CH₂C(C)CC(CH)CH₂(a) → CH₂C(C)CC(CH)CH(a) + H(a) on the Ru(10-15) facet; optB88-vdW//rev-vdW-DF2 (remark: the same calculation in rev-vdW-DF2 missed its lab check); activation energy from the adsorbed reactant: 1.14 eV
reaction Ir(cod)* → Ir(cyclo[CCH2CH2CHCHCH2CH2CH])* + H* on Ir(211), cod: 1,5-cyclooctadiene; RPBE//rev-vdW-DF2; activation energy from the adsorbed reactant: 0.25 eV
CH₃CH(CH₃)N(a) → CH₃C(CH₃)N(a) + H(a) on the Ni(111) facet; r²SCAN+rVV10//rev-vdW-DF2 (remark: the same calculation in rev-vdW-DF2 missed its lab check); activation energy from the adsorbed reactant: 0.64 eV
decomposition of surface-bound Ir(CO) to Ir* and CO* on Al/Ir-terminated IrAl (110); rev-vdW-DF2 (remark: this method missed its lab check); activation energy from the adsorbed reactant: 0.66 eV
surface reaction C₂H₄_ads → CH₂CH_ads + H_ads on CoAl(110), Al/Co termination; rev-vdW-DF2 (remark: this method missed its lab check); activation energy from the adsorbed reactant: 0.30 eV; E_a,app (from the gas-phase reactant): -1.10 eV
cyclo[C(CH₂CH₃)CH₂CH₂CH₂CHCH]* → cyclo[C(CH₂CH₃)CH₂CH₂CHCHCH]* + H* on Mo(110); RPBE//rev-vdW-DF2; activation energy from the adsorbed reactant: 0.29 eV
reaction COH* → OH* + C* on the Si-terminated tetragonal WSi₂(112) surface; RPBE//rev-vdW-DF2 (remark: the surface itself rearranges); activation energy from the adsorbed reactant: 1.08 eV
surface reaction SiCl₂F₂_ads → SiCl₂F_ads + F_ads on NiSi(111), Ni/Si termination; r²SCAN+rVV10//rev-vdW-DF2 (remark: the same calculation in rev-vdW-DF2 missed its lab check; the saddle is mainly another motion than the bond's breaking); activation energy from the adsorbed reactant: 0.82 eV; E_a,app (from the gas-phase reactant): 0.45 eV
surface reaction CH₃OH_ads → CH₃O_ads + H_ads on Al₃Sc(111), Al/Sc termination; optB88-vdW//rev-vdW-DF2 (remark: the same calculation in rev-vdW-DF2 missed its lab check); activation energy from the adsorbed reactant: 0.59 eV; E_a,app (from the gas-phase reactant): -0.34 eV
reaction Ti(N(CH3)2)Cl* → Ti(N(CH3)2)* + Cl* on Al-terminated Al3Ti(110); r²SCAN+rVV10//rev-vdW-DF2 (remark: the same calculation in rev-vdW-DF2 missed its lab check; may include the slab's own magnetism; the program warned about an electronic state); activation energy from the adsorbed reactant: 0.94 eV
Cl atom transfer from adsorbed AlClF₂ to the Al-terminated RuAl(100) surface, leaving AlF₂*; RPBE//rev-vdW-DF2; activation energy from the adsorbed reactant: 0.94 eV; E_a,app (from the gas-phase reactant): -1.16 eV
fragmentation SiH₃SiH₂(a) → SiH₃(a) + SiH₂(a) on (210)-oriented TiSi with silicon termination (axis convention b < c < a); optB88-vdW//rev-vdW-DF2 (remark: the same calculation in rev-vdW-DF2 missed its lab check); activation energy from the adsorbed reactant: 0.84 eV